Simulation summary

## indium gallium aluminum nitride In2Ga3AlN6 (P3m1), V_N⁰ (site 2 of 6), 36 atoms per supercell
PBE results
remark: doubtful
total magnetic moment per cell: 0.124 μB
maximum local spin moment: 0.013 μB

## iron nickel iodide FeNiI4 (P2_1/m), nanosheet, 1 ML
rVV10 results
maximum local spin moment: 3.419 μB